Simulation summary

the Σ17 (410)[001] symmetric tilt grain boundary in fcc Cu, pulled along its normal at 0 K with the lateral lattice held, 54-site bicrystal 3.6 Å across at its narrowest with boundaries 12 Å apart, 450 eV cutoff, strain counted from the clean bicrystal's length, tension positive
functional: PBEsol
tensile stress at 14.25% strain: 16.3 GPa